Simulation summary

RbKHgO2 in Cmcm was studied in DFT (PBEsol), where its mean Rb–neighbor distance (5 nearest neighbors) equals 2.844 angstrom.